{"compound": "grumiplucite (Bi2HgS4)", "method": "r²SCAN+rVV10", "√⟨u²⟩ per Cartesian component for Bi at 298 K [Å]": 0.116, "√⟨u²⟩ per Cartesian component for Hg at 298 K [Å]": 0.137, "√⟨u²⟩ per Cartesian component for S at 298 K [Å]": 0.111}
{"compound": "La3Ru", "space_group": "Pnma, #62", "method": "DFT-r2SCAN", "√⟨u²⟩ per Cartesian component for La at 298 K [Å]": 0.131, "√⟨u²⟩ per Cartesian component for Ru at 298 K [Å]": 0.155}
{"compound": "SrMg2F6", "space_group": "P-31m, #162", "method": "DFT-r2SCAN", "√⟨u²⟩ per Cartesian component for Sr at 298 K [Å]": 0.094, "√⟨u²⟩ per Cartesian component for Mg at 298 K [Å]": 0.091, "√⟨u²⟩ per Cartesian component for F at 298 K [Å]": 0.116}
{"compound": "yttrium thiophosphate (YPS4)", "space_group": "I41/acd, #142", "method": "DFT-r2SCAN", "√⟨u²⟩ per Cartesian component for Y at 298 K [Å]": 0.099, "√⟨u²⟩ per Cartesian component for P at 298 K [Å]": 0.092, "√⟨u²⟩ per Cartesian component for S at 298 K [Å]": 0.111}
{"compound": "NaCu3F7", "space_group": "C2/c", "method": "DFT-r2SCAN", "√⟨u²⟩ per Cartesian component for Na at 298 K [Å]": 0.146, "√⟨u²⟩ per Cartesian component for Cu at 298 K [Å]": 0.096, "√⟨u²⟩ per Cartesian component for F at 298 K [Å]": 0.130}
{"compound": "Sr3P3N7", "space_group": "P2/c, #13", "method": "DFT-r2SCAN", "√⟨u²⟩ per Cartesian component for Sr at 298 K [Å]": 0.083, "√⟨u²⟩ per Cartesian component for P at 298 K [Å]": 0.060, "√⟨u²⟩ per Cartesian component for N at 298 K [Å]": 0.079}
{"compound": "barium yttrium oxide (BaY2O4)", "space_group": "Fd-3m, #227", "method": "DFT-r2SCAN", "√⟨u²⟩ per Cartesian component for Ba at 298 K [Å]": 0.086, "√⟨u²⟩ per Cartesian component for Y at 298 K [Å]": 0.074, "√⟨u²⟩ per Cartesian component for O at 298 K [Å]": 0.089}
{"compound": "AgTaS3", "space_group": "Cmcm, #63", "method": "DFT-r2SCAN", "√⟨u²⟩ per Cartesian component for Ag at 298 K [Å]": 0.190, "√⟨u²⟩ per Cartesian component for Ta at 298 K [Å]": 0.066, "√⟨u²⟩ per Cartesian component for S at 298 K [Å]": 0.078}